DFT results

HfO2 [#29], C–Mg complex (C_O–Mg_Hf), charge +1, spin 1/2, on the O site with 3 Hf at a mean 2.10 Å, about C1 symmetry, nucleus: Hf with 6 O at 2.10 to 2.26 Å and 1 C at 2.26 Å, 2.26 Å from the atom with the most spin / PBEsol on HSE06 geometries (remark: the electron may be partly the host's own; the isotropic part lacks core polarization) / ¹⁷⁷Hf isotropic hyperfine parameter a_iso -5.11 MHz / axial part (A∥ − A_iso)/2 of the ¹⁷⁷Hf hyperfine tensor 4.81 MHz